Simulation summary

At the MACE-MPA-0 (machine-learned potential) level, Sc<sub>2</sub>TlInSe<sub>4</sub> in P2/m shows a volume of 26.3 Å³/atom.
At the PBEsol level, neutral B<sub>i</sub> in SrNb<sub>5</sub>O<sub>8</sub> in P4/m (28-site supercell) shows a density of states within about 0.4 eV of the Fermi level of 0.194 states/eV per atom.
At the r2SCAN level, Sb<sub>Ta</sub> (13-fold site) in Ta<sub>2</sub>Se in P4/nmm (6.25% Sb-doped) (remark: doubtful: the average over energy may be far from the value at the Fermi level itself, and can even change the other way) shows a density of states within about 0.4 eV of the Fermi level of 0.428 states/eV per atom.
At the r2SCAN level, a neutral Sr interstitial in SrZr2Pt2 in I4/mmm (25-atom cell) shows a largest shift of a host atom of 0.653 Å.
At the r2SCAN level, the (001) surface of CoPd2 in I4/mmm (11.1 Å film) shows a density of states within about 0.2 eV of the Fermi level of 0.658 states/eV per atom, a spin polarisation near the Fermi level of -50.43 % and a largest spin moment on one atom of 2.248 μB.
According to PBEsol, the (100) surface of ScTiTaO6 in P42nm (7.1 Å film) has a surface energy of 1.06 J/m2.
According to rVV10, Cl<sub>Se</sub> (site 3 of 4) in Ti<sub>2</sub>WMoSe<sub>8</sub> in Imm2 (1 out of 16) has a substitution energy of -1.21 eV.
At the PBEsol level, neutral V<sub>Cl</sub> in Cs<sub>2</sub>PbCl<sub>6</sub> in P-3 (27-site supercell) (remark: doubtful) shows a net spin moment of the cell of 0.498 μB and a largest spin moment on one atom of 0.102 μB.
According to HSE06+D3, a sheet of GaCl in C2/m (N = 2 layers) has a theoretical smallest direct gap of 1.499 eV and a hole mass (harmonic mean over directions) of 0.142 m_e.
At the PBEsol level, neutral V<sub>Ti</sub> in TiAl<sub>3</sub> in R-3m (36-atom supercell, Ti-rich conditions) shows a formation energy of 2.41 eV.
At the r2SCAN+rVV10 level, a (11-20) slab of LaNiSb in P6<sub>3</sub>/mmc (4.4-Å-thick slab) shows a surface energy of 1.21 J/m2.
At the r2SCAN level, the (11-20) surface of TaCoNiSi3 in R3m (3.9 Å film) shows a density of states within about 0.2 eV of the Fermi level of 0.493 states/eV per atom.